DFT results

compound & space group & system & theory & remark & result \\
\hline
clean a-InGaZnO$_4$ surface & - & etch step NF3(g) → F (on 2 Zn) + NF2 (on 1 O) (NF3 breaking its N-F bond), 1.16 nm² supercell & r2SCAN+rVV10 & one patch of a glass that a learned potential made; so low a frequency is only rough & TS imag. freq. (lower limit) 105 1/cm \\
InGaZnO4 (R3m) with Nb on 6.25% of the In sites (7.7×10²⁰ cm⁻³) & - & crystal with Ga and Zn in separate layers, periodic array of neutral dopants, at the undoped r2SCAN lattice, site symmetry 3m, no spin-orbit coupling & TASK on r2SCAN geometries & the same calculation in HSE06 missed its lab check; another form is close in energy, and other methods may prefer it; dopant states pin the Fermi level, so the carrier count is an estimate & shift of the absorption onset to higher energy on filling the rigid bands of the undoped host with as many electrons 0.830 eV; optical effective mass of the undoped host in the rigid-band approximation at the same electron concentration 0.385 m₀; bare plasma frequency ω$_p$ of the pristine host under rigid-band n-type doping to the same carrier density 1.50 eV \\
reaction Me-amd* → CH3CNCH3* + CH3N* on Al-terminated Ni2Al3(10-11) & - & Me-amd: N,N'-dimethylacetamidinate & harmonic transition-state theory on RPBE//rev-vdW-DF2 & - & log10 of the rate constant of the forward reaction in s⁻¹ at 200 °C 4.1; log10 of the rate constant of the forward reaction in s⁻¹ at 300 °C 5.6; log10 of the rate constant of the forward reaction in s⁻¹ at 400 °C 6.6; log10 of the reverse rate coefficient in s⁻¹ per surface site at 300 °C, for unit coverages of the reacting species 3.9 \\
SiH$_2$I$_2$ adsorbed at Ni/Si-terminated NiSi(111) with 1.3 nm⁻² of pre-adsorbed iPr-amd & - & 1.54 nm² cell, iPr-amd: N,N'-diisopropylacetamidinate & rev-vdW-DF2 & an adsorbed state may be short-lived & q$_{Bader}$(ads) -0.05 e; work-function difference between the surface with and without the adsorbate 0.37 eV; top harmonic vibrational frequency of the adsorbed species 2190 1/cm \\
Co(tmeda)Cl2 adsorbed on Si-terminated CoSi2(111) precovered with 5.4 CH3 per nm² & - & 1.49 nm² cell, tmeda: tetramethylethylenediamine & rev-vdW-DF2 & the surface itself rearranges & d(Co_ads–Si_surf), shortest 2.26 angstrom; minimum Co-Co bond length between adsorbate and surface 2.55 angstrom; d(Cl_ads–Si_surf), shortest 2.20 angstrom; maximum C-N bond length within the adsorbate 1.50 angstrom; intra-adsorbate C–C bond length 1.53 angstrom; intra-adsorbate Co–N bond length 2.11 angstrom \\
amorphous Ga2O3 & - & Ga atom (bonded to 5 O; 2.53 Å from the defect) at interstitial H (charge -1; as a hydroxyl; nearest metals Ga at 2.5 Å, Ga at 2.5 Å, Ga at 2.8 Å, Ga at 2.9 Å and Ga at 3.1 Å) & LAK on r2SCAN geometries & such values missed their lab check; a learned potential made the glass; metals trap two of the electrons & gallium-71 quadrupolar coupling C_Q -22.4 MHz \\
tetragonal ZrSiO$_4$ & I4$_1$/amd & V$_{O}$, charge +1, spin 1/2, about Cs symmetry, nucleus: Zr with 7 O at 2.08 to 2.23 Å, 3.13 Å from the atom with the most spin & r2SCAN on HSE06 geometries & this charge is never the stable one & ⁹¹Zr nuclear quadrupole coupling constant (NQCC) -41.2 MHz; Voronoi spin population of the atom 0.046 electrons \\
MgZnO$_2$, Pmc2₁ phase, with 6.25% of Zn replaced by Al (1.3 × 10^21 cm^-3) & - & ordered alloy, periodically repeated neutral dopants, lattice constants fixed at the undoped r2SCAN values, no SOC & TASK on r2SCAN geometries & not checked against measurements & rigid-band Fermi level above the CBM of the pristine host at the same electron density 1.021 eV; density of states at the Fermi energy for a rigid-band model of the pristine host with equal electron density 2.3e+21 per eV per cm³ \\